DFT results

Q: What does r²SCAN (VASP) give for As_Si at the ISF on the (111) plane in silicon carbide (F-43m, no. 216) (charge +1, relative to its site in the bulk on the polar fault's lower-energy side) (remark: not checked against measurements; uncertain by about 0.01 eV from the potential step across the fault)?
A: The segregation energy in a hexagonally stacked layer 0.3 Å from the fault centre towards the cation face is 0.139 eV, the relative energy of the site in a hexagonally stacked layer 2.2 Å from the fault centre towards the anion-terminated face is 0.230 eV, the site energy ΔE in a cubic stacking environment, 2.8 Å from the centre of the planar defect towards the cation-terminated face is 0.032 eV, the site energy E_site in cubic (ABC) stacking at a distance of 4.7 Å from the central plane of the fault in the anion-face direction is 0.248 eV and the site energy E_site in cubic (ABC) stacking at a distance of 12.3 Å from the central plane of the fault in the anion-face direction is 0.245 eV.

Task: estimate the r²SCAN (VASP) result for silver interstitial at an intrinsic-type stacking fault with (111) fault plane in silicon (Fd-3m, no. 227) (charge +1, relative to its lowest site in the bulk) (remark: not checked against measurements).
Answer: E_seg (1.6 Å from the fault midplane, coordinated by 6 Si) -0.245 eV, E_seg (4.4 Å from the fault midplane, coordinated by 4 Si) -0.014 eV, E_seg (5.1 Å from the fault midplane, coordinated by 4 Si) -0.015 eV and E_seg (11.4 Å from the fault midplane, coordinated by 4 Si) 0.001 eV

Task: estimate the r²SCAN (VASP) result for P on Ge's site at the coherent twin boundary on (111) in Ge (Fd-3m) (charge +1, relative to its site in the bulk) (remark: not checked against measurements).
Answer: E_site at d = 1.2 Å from the fault center (hexagonal layer) -0.018 eV, site energy ΔE in a cubic (ABC) stacking environment, 2.1 Å from the central plane of the planar defect -0.022 eV, site energy ΔE in a cubic (ABC) stacking environment, 4.5 Å from the central plane of the planar defect 0.001 eV and site energy ΔE in a cubic (ABC) stacking environment, 5.3 Å from the central plane of the planar defect -0.004 eV

Task: estimate the PBEsol on rescaled r²SCAN geometries (VASP) result for Sb replacing As at the coherent twin interface with (111) twin plane in gallium arsenide (F-43m, no. 216) (a rotation twin, charge 0, relative to its site in the bulk) (remark: not checked against measurements).
Answer: segregation energy in a hexagonally stacked layer 1.2 Å from the fault centre towards the cation face -0.015 eV and site energy E_site in cubic (ABC) stacking at a distance of 2.1 Å from the central plane of the fault in the anion-face direction -0.009 eV

Q: What does RPBE on rescaled r²SCAN geometries (VASP) give for Cd_Al at the ISF on the (111) plane in aluminum (Fm-3m, no. 225) (relative to its site in the bulk) (remark: not checked against measurements)?
A: The E_site at d = 1.2 Å from the fault center (hexagonal layer) is -0.028 eV and the site energy ΔE in a cubic (ABC) stacking environment, 3.5 Å from the central plane of the planar defect is 0.012 eV.

Task: estimate the DFT-PBEsol result for a foreign Mn atom on the (100) crystal face of copper (Fm-3m, no. 225) (unreconstructed, with the step along [011], on the vicinal (9 -1 1) surface with terraces 11.4 Å wide, one Mn per 7.6 Å of step, relative to Mn in place of a top-layer Cu atom in the terrace's middle) (remark: not checked against measurements).
Answer: site energy of the solute embedded in the step edge in place of one copper atom 0.07 eV, site energy for substitution of a top-layer Cu atom at the foot of the step -0.04 eV, site energy as a step-attached adatom (extra Cu atom referenced to the bulk) 0.33 eV and site energy as a terrace adatom (extra Cu atom referenced to the bulk) 0.91 eV

Task: estimate the PBEsol on rescaled r²SCAN geometries (VASP) result for Si replacing P at the coherent twin interface with (111) twin plane in gallium phosphide (F-43m, no. 216) (a rotation twin, charge -1, relative to its site in the bulk on the polar fault's lower-energy side) (remark: not checked against measurements; uncertain by about 0.005 eV from the potential step across the fault).
Answer: segregation energy in a hexagonally stacked layer 1.2 Å from the fault centre towards the cation face 0.008 eV, site energy E_site in cubic (ABC) stacking at a distance of 2.0 Å from the central plane of the fault in the anion-face direction 0.005 eV and site energy ΔE in a cubic stacking environment, 4.3 Å from the centre of the planar defect towards the cation-terminated face -0.002 eV

Q: What does HSE06 on r²SCAN geometries (VASP) give for Ge_Al at the ISF on the (111) plane in aluminum nitride (F-43m, no. 216) (charge +1, relative to its site in the bulk on the polar fault's lower-energy side) (remark: not checked against measurements; uncertain by about 0.02 eV from the potential step across the fault)?
A: The segregation energy in a hexagonally stacked layer 0.3 Å from the fault centre towards the cation face is 0.302 eV, the relative energy of the site in a hexagonally stacked layer 2.2 Å from the fault centre towards the anion-terminated face is 0.470 eV and the site energy ΔE in a cubic stacking environment, 2.8 Å from the centre of the planar defect towards the cation-terminated face is 0.083 eV.

Task: estimate the PBEsol on rescaled r²SCAN geometries (VASP) result for interstitial He at the intrinsic stacking fault on (111) in InSb (F-43m) (charge 0, relative to its lowest site in the bulk) (remark: not checked against measurements).
Answer: E_site (2.0 Å from the fault midplane toward the anion face, neighbors: 3 In + 3 Sb) -0.101 eV

Q: What does PBEsol on rescaled r²SCAN geometries (VASP) give for As_P at the ISF on the (111) plane in aluminum phosphide (F-43m, no. 216) (charge 0, relative to its site in the bulk) (remark: not checked against measurements)?
A: The relative energy of the site in a hexagonally stacked layer 0.4 Å from the fault centre towards the anion-terminated face is -0.004 eV and the segregation energy in a hexagonally stacked layer 2.8 Å from the fault centre towards the cation face is -0.003 eV.

Task: estimate the PBEsol on rescaled r²SCAN geometries (VASP) result for Se_Ag at the ISF on the (111) plane in silver (Fm-3m, no. 225) (relative to its site in the bulk) (remark: not checked against measurements).
Answer: E_site at d = 1.2 Å from the fault center (hexagonal layer) -0.088 eV and site energy ΔE in a cubic (ABC) stacking environment, 3.6 Å from the central plane of the planar defect -0.045 eV